First-principles data

Crystal  Symmetry  System  experiment  Theory  Remark  Electron effective mass m* [mₑ]
HgZn₂SeTe₂  P3m1, no. 156  -  -  TASK  -  0.11
C₇H₆FN₃O₄S₂  P1, no. 1  (001) biaxial strain, ε = +2.4%  -  HSE06+D3  doubtful  7.35
C₂₂H₁₂N₂O₂S  P1̄, no. 2  external pressure of 1 GPa  -  r2SCAN+D3(BJ)  doubtful  4.30
KBaBi  F4̄3m, no. 216  -  -  SOGGA  -  0.18
TaNb₂VO₁₀  Cm, no. 8  external pressure of 8 GPa  -  GGA-PBEsol  -  0.63
C18H16N4O2  P-1  at 4 GPa  -  DFT-LDA  -  4.47
C₁₆H₄Cl₄N₄  P1̄, no. 2  -  -  rVV10  -  4.00
Mg3WN4  C2/m  -0.5% biaxial strain in the (001) plane  -  mTASK  -  1.31
GeMg₃O₄  R3̄m, no. 166  -  -  PBEsol+U  -  0.98
Mg2Hg2S3Se  R3m  -  -  DFT-LDA  -  0.06
CaRuO₄  I4₁/amd, no. 141  (001) biaxial strain, ε = -3%  -  r²SCAN  -  4.34
As₂SSe₂  C2/m, no. 12  external pressure of 2 GPa  -  LDA+SOC  -  0.12
Ge4Sb2S7  R-3m  -  -  r2SCAN+rVV10  -  0.24
PbF₄  C2/c, no. 15  -  -  r2SCAN+D3(BJ)  -  0.36
CI₃F  Pnma, no. 62  external pressure of 4.5 GPa  -  r2SCAN+D3(BJ)  doubtful  1.24
Hg₈Te₃Se₅  Cm, no. 8  -  -  HSE  -  0.08
Cd₂ZnSe₂Te  P3m1, no. 156  -  -  r²SCAN  -  0.10
B2AsP  P-4m2  -  -  r²SCAN  -  0.33
C₁₀H₂₀MgO₁₂  P1̄, no. 2  external pressure of 0.5 GPa  -  HSE06+D3(BJ)  -  1.98
Cs₂CdSbH  P2₁/m, no. 11  -  -  TASK  -  0.27
RuO4  C2/c  at 3 GPa  -  rev-vdW-DF2  -  2.79
ZnGa₂GeO₆  R3, no. 146  -  -  sX-LDA  -  0.27
Ba₂ZnHgO₄  P2/m, no. 10  -  -  GGA-PBEsol  -  0.61
SrAlGeH  P3m1, no. 156  +2% (101̄0) biaxial strain, out-of-plane dimension fixed  -  GGA-PBEsol  -  0.22
InScN₂  P3̄m1, no. 164  -  -  HLE16  -  0.22
Sb₂O₃  P4̄2₁c, no. 114  -  -  vdW-DF-cx  -  0.45
IrSbTe  P2₁3, no. 198  (111) biaxial strain, ε = -1%  -  GGA-PBEsol  -  0.55
InS  Pnnm, no. 58  +1.5% uniaxial deformation along [001]  unstrained InS (orthorhombic, Pnnm): electron mass = 0.4 m_e  r²SCAN  -  0.37
Ba₂CuO₂F  R3̄m, no. 166  -  -  r²SCAN  -  1.16
B2 SrSe  -  -  -  r²SCAN  doubtful  0.41
CsLaSi₂O₆  P4/mmm, no. 123  -  -  GGA-PBEsol  -  0.26
LiAuF₂  R3̄m, no. 166  -  -  rVV10  -  1.06